First-principles data

LAK + defect scattering theory gives the point defect Cl_Si in titanium disilicide (Cmcm) (the 4c Si site whose nearest neighbor is Si at 2.51 Å) (remark: not checked against measurements) a direction-averaged residual resistivity per atomic percent in the dilute limit of 51.8 μΩ cm per at.%.
RPBE + defect scattering theory gives the point defect Sb_Rh in metallic rhodium (Fm-3m) a dρ_0/dc (c → 0) of 3.55 μΩ cm per at.%.
RPBE + defect scattering theory predicts that off-center N on Mo's site in pentamolybdenum trisilicide (I4/mcm) (the 4b Mo site) (remark: not checked against measurements) has a direction-averaged residual resistivity per atomic percent in the dilute limit of 49.8 μΩ cm per at.%.
LAK + defect scattering theory gives the point defect Al_Y in Al3Y (P6_3/mmc) (remark: not checked against measurements) a direction-averaged residual resistivity per atomic percent in the dilute limit of 27.3 μΩ cm per at.%.
RPBE + defect scattering theory gives the point defect Si_Zr in zirconium disilicide (Cmcm) (remark: not checked against measurements) a direction-averaged residual resistivity per atomic percent in the dilute limit of 18.7 μΩ cm per at.%.
r2SCAN + defect scattering theory predicts that Ni on Si's site in CoSi2 (Fm-3m) (remark: not checked against measurements) has a dρ_0/dc (c → 0) of 25.0 μΩ cm per at.%.
r2SCAN + defect scattering theory gives Hf on W's site in W (Im-3m) (remark: spin-orbit coupling would change it) a dρ_0/dc (c → 0) of 1.93 μΩ cm per at.%.
r2SCAN + defect scattering theory gives Ni on Cu's site in Cu (Fm-3m) a dρ_0/dc (c → 0) of 0.723 μΩ cm per at.%.
RPBE + defect scattering theory predicts that Sb on Ru's site in Ru (P63/mmc) has a direction-averaged residual resistivity per atomic percent in the dilute limit of 8.44 μΩ cm per at.%.
LAK + defect scattering theory gives the point defect P_Si in nickel monosilicide (Pnma) (remark: not checked against measurements) a direction-averaged residual resistivity per atomic percent in the dilute limit of 2.51 μΩ cm per at.%.
r2SCAN + defect scattering theory predicts that off-center O on Si's site in Ti5Si3 (P63/mcm) (remark: not checked against measurements; only the initial slope, as a whole at.% may add far less) has a direction-averaged residual resistivity per atomic percent in the dilute limit of 50.9 μΩ cm per at.%, an a-axis residual resistivity per atomic percent in the dilute limit of 65.0 μΩ cm per at.% and an out-of-plane (c-axis) residual resistivity per at.%, dilute limit of 22.7 μΩ cm per at.%.
r2SCAN + defect scattering theory predicts that off-center H on Rh's site in rhodium monosilicide (Pnma) (remark: not checked against measurements; only the initial slope, as a whole at.% may add far less) has a direction-averaged residual resistivity per atomic percent in the dilute limit of 152 μΩ cm per at.%, an a-axis residual resistivity per atomic percent in the dilute limit of 320 μΩ cm per at.%, a b-axis residual resistivity per atomic percent in the dilute limit of 36.3 μΩ cm per at.% and an out-of-plane (c-axis) residual resistivity per at.%, dilute limit of 97.9 μΩ cm per at.%.